PET-OMat-S (machine-learned potential) run on Ba3SrN4Cl2 (space group P1, #1) finished: formation energy = -1.27 eV per atom
LDA run on Ti2Pt (space group I4/mmm, #139) finished: formation energy = -0.73 eV per atom
PET-MAD-S 1.6 (machine-learned potential) run on SrAg2Se2 (space group P-3m1, #164) finished: formation energy = -1.04 eV per atom
PBEsol run on Au2GeSSe2 (space group Cmc21) finished: formation energy = -0.08 eV per atom
HSE06 run on Rb5NaS2Te (space group P4/mmm, #123) finished: formation energy = -1.03 eV per atom
LDA run on RbKZnO2 (space group I4mm, #107) finished: formation energy = -1.45 eV per atom
PET-OMat-S (machine-learned potential) run on SrHfNiAs2 (space group I-4m2, #119) finished: formation energy = -0.85 eV per atom
PET-OMAD-S (machine-learned potential) run on AgSn2Sb (space group R3m, #160) finished: formation energy = 0.08 eV per atom
PBEsol run on LaCuAl (space group P-62m, #189) finished: formation energy = -0.36 eV per atom
LDA run on Ti3Sn (space group Pm-3n, #223) finished: formation energy = -0.37 eV per atom
r2SCAN run on CsAuZrF6 (space group C2, #5) finished: formation energy = -2.98 eV per atom
PBEsol run on RbRhS2 (space group R-3m, #166) (remark: doubtful: two programs disagree under PBEsol) finished: formation energy = -0.82 eV per atom
r2SCAN+D3(BJ) run on InGa2PAs2 (space group I-4m2, #119) (remark: doubtful: it includes the strain energy of another functional's geometry) finished: formation energy = -0.41 eV per atom
r2SCAN run on Ir2Ni4In2BC (space group I4/mmm, #139) finished: formation energy = -0.10 eV per atom
LDA run on Cu4PtAl5 (space group P4/mmm, #123) (remark: doubtful: it includes the strain energy of another functional's geometry) finished: formation energy = -0.34 eV per atom
PET-OMat-S (machine-learned potential) run on SrLa2 (space group I4/mmm, #139) finished: formation energy = 0.06 eV per atom
AM05 run on Ti5Ga (space group Cmmm, #65) finished: formation energy = -0.22 eV per atom
PBEsol run on RbLi2InBr5Cl (space group P1, #1) finished: formation energy = -1.49 eV per atom
HSE06 run on BaSrAuP (space group F-43m, #216) finished: formation energy = -0.92 eV per atom
optB88-vdW run on SrCu3Si2 (space group P6/mmm, #191) finished: formation energy = -0.14 eV per atom
r2SCAN run on RbAuSe2O8 (space group P-1) finished: formation energy = -0.78 eV per atom
HSE06+D3(BJ) run on MoVS3Se (space group P3m1, #156) finished: formation energy = -1.02 eV per atom
r2SCAN run on CaBiO2I (space group Cmcm, #63) finished: formation energy = -2.05 eV per atom
r2SCAN+rVV10 run on Pb2CdO2ICl (space group Cm, #8) finished: formation energy = -1.32 eV per atom
LDA run on Ba2Cu3 (space group R-3m, #166) finished: formation energy = 0.10 eV per atom
AM05 run on Be2Zn3Se5 (space group R3m) (remark: doubtful: it includes the strain energy of another functional's geometry) finished: formation energy = -0.67 eV per atom
PBEsol run on Lu2In (space group P6_3/mmc, #194) finished: formation energy = -0.36 eV per atom
r2SCAN run on BaCaF4 (space group I4_1/amd, #141) finished: formation energy = -4.16 eV per atom
SG4 run on Mg3Ir2RhSi3 (space group P-62m, #189) finished: formation energy = -0.55 eV per atom
PET-OMat-S (machine-learned potential) run on ScCu5 (space group F-43m, #216) finished: formation energy = -0.16 eV per atom
HSE06 run on ScBiO3 (space group C2/m) finished: formation energy = -2.39 eV per atom
RPA@r2SCAN run on V4MnOs5 (space group Amm2) finished: formation energy = -0.11 eV per atom